Computed values

compound  system  theory  remark  core-level Sn 3d binding-energy shift (relative to the perfect crystal) [eV]
rutile tin(IV) oxide  F_O–N_O, charge 0, atom: Sn with 1 N at 2.00 Å, 4 O at 2.03 to 2.08 Å and 1 F at 2.27 Å, 2.0 Å from the defect  PBEsol ΔSCF on r2SCAN geometries  such values missed their lab check, which had only other elements  -0.11